Simulation summary

* Ti2O(PO4)2 (No. 2), H interstitial: r2SCAN with HSE06 band edges unpaired electrons (charge +1) 0.00, unpaired electrons (charge 0) 1, unpaired electrons (charge -1) 0.00
* BaPt4Si4 (110) (No. 87), terminated by half a plane of Ba, with Pt beneath: DFT (r2SCAN) work function 2.45 eV
* Sr6GaN5 (10-12) (No. 193), Sr-terminated, with N beneath, from the bulk band edges: hybrid DFT (HSE06) electron affinity 1.44 eV
* CrCoPt2 (100) (No. 123), CrPt-terminated, with CoPt beneath: DFT (r2SCAN) work function 4.80 eV
* AgScCr2O8·2H2O (001) (No. 2), terminated by half a plane of Ag, with O beneath: DFT (r2SCAN) tensile surface stress averaged over directions 0.1 N/m
* K2PdS8O26 (010) (No. 2), O-terminated, with O and O beneath, from the bulk band edges: hybrid DFT (HSE06) ionization potential 8.93 eV
* Sr2ZnSbP (No. 11), Zn vacancy: r2SCAN+rVV10 with HSE06 band edges (remark: further charges may be stable) transition level above valence band (+2/0) 0.01 eV, transition level below conduction band (+2/0) 0.99 eV, transition level above valence band (0/-1) 0.27 eV, transition level below conduction band (0/-1) 0.73 eV, transition level above valence band (-1/-2) 0.46 eV, transition level below conduction band (-1/-2) 0.54 eV
* Ag3SbSe4 (No. 31), Sb antisite on the Ag site, Wyck. 2a, frac. coords. 0 0.16 0, most defect-favoring growth limit: r2SCAN+rVV10 with HSE06 band edges (remark: further charges may be stable; From another starting structure this defect rearranged the whole cell, so a lower form exists, its energies are upper limits, and its levels may be wrong) formation energy with Fermi level at valence band top (charge +2) 0.52 eV, formation energy with Fermi level at valence band top (charge +1) 1.34 eV, formation energy with Fermi level at valence band top (charge 0) 2.20 eV
* Cs2MnVS4 (Fddd), Cs migration by the vacancy mechanism, charge: 1, path: the easiest: r2SCAN+rVV10 on a learned potential's paths migration barrier 0.58 eV
* Ag2GaBO4 (No. 82), Ag vacancy, 2c site (0, 0.5, 0.25), in equilibrium with the host's decomposition products: r2SCAN with HSE06 band edges formation energy with Fermi level at valence band top (charge 0) 0.47 eV, formation energy with Fermi level at valence band top (charge -1) 1.54 eV
* LaCuS2 (P21/c), Mg on La's site: r2SCAN with HSE06 band edges transition level above valence band (+1/-1) 0.24 eV, transition level below conduction band (+1/-1) 1.96 eV
* Ga2SiS (I-42d), S on Ga's site: hybrid DFT (HSE06) transition level above valence band (+1/0) 0.18 eV, transition level below conduction band (+1/0) 1.93 eV, transition level above valence band (0/-1) 0.53 eV, transition level below conduction band (0/-1) 1.59 eV
* Ba2OSe (No. 31): r2SCAN+rVV10 with HSE06 band edges n type limit below conduction band -0.58 eV
* Ca2VN3 (010) (No. 15), terminated by 2 Ca, with 2 N beneath, from the bulk band edges: DFT (r2SCAN) ionization potential 2.79 eV
* BaCu2P4 (001) (No. 70), terminated by half a plane of Ba, with 2 P beneath: DFT (r2SCAN) tensile surface stress averaged over directions 0.3 N/m
* CaSeO3 (P21/c), (10-1) surface, ending in O over O and CaO: DFT (r2SCAN) surface energy 0.44 J/m2
* CaP2O6 (P21/c), (011) surface, ending in O over O (out of CaO), Ca, Ca (out of CaO), PO3, 2 O, P and 3 O: DFT (r2SCAN) surface energy 0.76 J/m2
* Pr2AlGe6 (C2/m), (11-1) surface, ending in 2 Ge over Al: DFT (r2SCAN) work function 4.29 eV
* CuZn2GaS4 (I-42m), Si on Ga's site, in the growth that favours it most: r2SCAN with HSE06 band edges formation energy with Fermi level at valence band top (charge +1) -0.77 eV, formation energy with Fermi level at valence band top (charge -1) 4.26 eV
* double perovskite LiLa2IrO6 (010), O-terminated, with O beneath, from the bulk band edges: DFT (r2SCAN) ionization potential 5.06 eV
* Zn2Si2AsP3 (No. 5): DFT (r2SCAN) energy above hull 4 meV/atom, cohesive energy 3.53 eV/atom, density 3.77 g/cm³
* bismuth oxysulphide (Bi2O2S) (No. 139), (101) surface plane, Bi-terminated, with O beneath: DFT (r2SCAN) outer atoms move out from slab middle (Bi) -0.13 Å
* IGZO (ZnInGaO4) (No. 160), Ga-site Zr, in the growth regime where the defect forms most readily: r2SCAN with HSE06 band edges (remark: further charges may be stable) formation energy with Fermi level in mid gap -0.34 eV
* CaPtSi (001) (No. 62), Ca-terminated, with Pt beneath: DFT (r2SCAN) outer atoms move out from slab middle (Ca) -0.13 Å